Calculated properties

formula, symmetry, system, theory, remark, result
AlHg2AgS4(001) surface, I-42m, "terminated by half a layer of Hg, with 2 S beneath, from the bulk band edges", DFT-HSE06, -, E_vac − E_CBM 4.61 eV
Ca4AsNSe(110) surface, I4mm, "terminated by half a layer of Ca, with Ca2AsNSe beneath, from the bulk band edges", DFT-r2SCAN, -, E_vac − E_CBM 0.90 eV
wurtz-kesterite SnZnLi2Se4(010) surface, -, "LiZnSe2-terminated, with LiSnSe2 beneath", DFT-r2SCAN, -, surface energy γ 0.29 J m-2
IrMnCl6, C2, -, r²SCAN+U+rVV10, -, area-normalized exfoliation energy 15.0 meV Å⁻²; exfoliation energy E_exf 61 meV per atom; single-layer electronic density of states at the Fermi energy 0.98 per eV per atom; Φ_monolayer 6.88 eV
CaMg3SiN4, I41/a, "Al on Mg's site, site 16f at 0.03 0.09 0.56", r²SCAN with HSE06 band edges, -, "ZPL (h⁺ capture at q = 0) 3.53 eV; relaxation energy E_rel (hole capture, initial charge 0) 0.99 eV; mean energy of the phonons coupled to hole capture by a centre of charge 0 59 meV; S (Huang–Rhys, lower bound) for h⁺ capture at q = 0 16.7; classical barrier for nonradiative hole capture in charge state 0 1.64 eV; PL peak position for radiative hole capture by the 0 charge state 2.54 eV"
Ga2O3, Pbcn, "chlorine replacing oxygen, Wyckoff 8d, x = 0.15, y = 0.39, z = 0.4, optimal growth conditions for forming this defect", r²SCAN with HSE06 band edges, -, formation energy with the Fermi level at midgap 1.83 eV
Heusler AlZrCu2(111) surface, -, "Cu-terminated, with Al beneath", DFT-r2SCAN, -, E_vac − E_F 3.69 eV
Sn3Ge, P-4m2, dilute W solute, DFT-r2SCAN, it replaces Sn, solution enthalpy at the solid solubility limit 3.51 eV; volume change of the host lattice -12.1 Å³ per solute atom; solute magnetic moment 1.2 μB
CdCa9O10, C2/m, cadmium self-interstitial, r²SCAN with HSE06 band edges, further charges may be stable, E(+2/+1) - E_VBM 4.19 eV; E_CBM - E(+2/+1) 0.90 eV; E(+1/0) - E_VBM 4.31 eV; donor ionization energy (+1/0) 0.78 eV
Zn7MgSe8, F-43m, "selenium-on-zinc antisite, 4b (0.5 0.5 0.5), allowed μ_i giving the lowest defect E_form", r²SCAN with HSE06 band edges, -, formation energy with the Fermi level at midgap 1.77 eV
Bi2Te3, P-3m1, -, r²SCAN+rVV10, -, area-normalized exfoliation energy 17.4 meV Å⁻²; exfoliation energy E_exf 58 meV per atom; exfoliation energy for a more favorable stacking order 19.2 meV Å⁻²
zinc-blende BeS, -, sulfur vacancy, DD-RSH-CAM, -, E(+2/+1) - E_VBM 2.58 eV; E_CBM - E(+2/+1) 2.12 eV; E(+1/0) - E_VBM 2.77 eV; donor ionization energy (+1/0) 1.93 eV
Cu2MgSiSe2S2, Fmm2, Al on Si's site, r²SCAN with HSE06 band edges, -, acceptor ionization energy (0/-1) 0.14 eV; E_CBM - E(0/-1) 2.27 eV
Ca2Sr2As2O(116) surface, I4/mmm, "terminated by half a layer of Ca, with As beneath, from the bulk band edges", r²SCAN+rVV10, -, E_vac − E_CBM 1.87 eV
monoclinic ZrO2, P21/c, Si on Zr's site next to a vacancy of Zr, DFT-HSE06, the host may rearrange around Si_Zr–v_Zr(0); the host may rearrange around v_Zr(0); v_Zr can rearrange into a lower defect, association energy (energy released on pairing) for Fermi level at the host's own trapped hole's level 0.28 eV; association energy (energy released on pairing) for neutral defects 0.86 eV
NaRbS, P4/nmm, rubidium vacancy, r²SCAN+rVV10 with HSE06 band edges, further charges may be stable, unpaired-electron count n_unp at a net charge of 0 1; unpaired-electron count n_unp at a net charge of -1 0.00
V3CuO8(001) surface, P-1, "Cu-terminated, with O beneath, from the bulk band edges", DFT-HSE06, -, ionisation energy 7.58 eV
Mg(V0.875Al0.125)2O4, I41/a, random alloy, r²SCAN+U, -, alloy formation energy relative to the end members 5.3 meV per atom; alloy interaction parameter 0.170 eV per shared site; density ρ 4.15 g/cm^3; volume in excess of the Vegard's law prediction 0.1 %
AgYBaSe3, Cmcm, "nitrogen replacing selenium, Wyckoff 4c, x = 0, y = 0.08, z = 0.25, in the chemical potential limit that most favors the defect", r²SCAN+rVV10 with HSE06 band edges, -, defect formation energy of the +1 charge state for E_F at the valence band edge 4.13 eV; defect formation energy of the 0 charge state for E_F at the valence band edge 3.86 eV; defect formation energy of the -1 charge state for E_F at the valence band edge 3.89 eV
ZrHfO4, Pc, "aluminum-yttrium pair (Al_Hf–Y_Hf), ordered alloy phase", DFT-HSE06, the host may rearrange around Al_Hf–Y_Hf(0), metastable acceptor ionization energy (0/-1) 1.71 eV; metastable E_CBM - E(0/-1) 3.88 eV
GaNH2, P3m1, -, r²SCAN+rVV10, -, atomic volume 10.2 Å³ per atom
beta-Nb2C(10-10) surface, P-31m, "terminated by half a layer of Nb2C, with Nb2C beneath", DFT-r2SCAN, -, scalar surface stress ½ Tr f (positive if tensile) 0.8 N/m
Sn3La5(0001) surface, P63/mcm, "La3Sn3-terminated, with 2 La beneath", DFT-r2SCAN, -, E_vac − E_F 3.39 eV
rock-salt ScAs(110) surface, -, "ScAs-terminated, with ScAs beneath", DFT-r2SCAN, -, scalar surface stress ½ Tr f (positive if tensile) 1.2 N/m